DFT results

| crystal | space group | case | method | maximum host-atom displacement Δr_max [Å] |
|---|---|---|---|---|
| AlB2-type YB2 | - | neutral O at an interstitial site, 24-atom cell | DFT (PBE) | 0.435 |
| CdAl2SnO6 | P-3m1 | neutral Li interstitial, 30-atom cell | r2SCAN+D3(BJ) | 2.200 |
| MgCd3S4 | Amm2 | neutral Mg interstitial, 32-atom cell | DFT (PBE) | 1.376 |
| TiCo2NiSi5 | Imm2, #44 | neutral B at an interstitial site, 36-atom cell | DFT (PBEsol) | 2.713 |
| CaZrO3 | P3m1 | neutral O interstitial, under +2% of biaxial strain in the (0001) plane (on the ordered crystal's own axes), 30-atom cell | DFT-LDA | 0.544 |
| Ge2SiN4 | I-42d, #122 | neutral Li at an interstitial site, 28-atom cell | DFT (PBE) | 0.224 |
| Si2CGe | R3m, #160 | neutral Si monovacancy (4-fold site), 28-atom cell | r2SCAN meta-GGA | 0.431 |
| Si | - | neutral Li at an interstitial site, 54-atom cell | DFT (PBEsol) | 0.081 |